First-principles data

| crystal | system | theory | remark | result |
|---|---|---|---|---|
| Si dangling bond (backed by three N) with the Si replaced by P, near the interface of Si₃N₄ on the polar faces of Al₀.₂₅Ga₀.₇₅N | 5.1 Å inside the a-Si₃N₄ layer, measured from interface 2 with the N-face (0001̄) of Al₀.₂₅Ga₀.₇₅N | hybrid DFT (HSE06) | one site in one model; this method missed its lab check | transition level above valence band of Al0.25Ga0.75N (0/-1) 3.45 eV |
| an O vacancy with added N near the interface of Al2O3 on Al0.25Ga0.75N(0001) | 0.8 Å into the amorphous Al2O3 from interface 1, the Ga face, (0001), of Al0.25Ga0.75N against Al2O3 | hybrid DFT (HSE06) | one site in one model; the glass itself may hold the carrier; this method missed its lab check | transition level above valence band of Al0.25Ga0.75N (+2/+1) 0.58 eV |
| Al vacancy near the SiO₂/polar-Al₀.₂₅Ga₀.₇₅N interfaces | 5.9 Å into the Al₀.₂₅Ga₀.₇₅N from interface 1, the metal face, (0001), of Al₀.₂₅Ga₀.₇₅N against SiO₂, site bonded to 4 N | hybrid DFT (HSE06) | one site in one model; a broken-symmetry spin state; this method missed its lab check | transition level above valence band of Al0.25Ga0.75N (0/-1) 1.09 eV; transition level below conduction band of Al0.25Ga0.75N (0/-1) 2.63 eV; transition level above valence band of amorphous SiO2 (0/-1) 1.99 eV; transition level below conduction band of amorphous SiO2 (0/-1) 5.49 eV |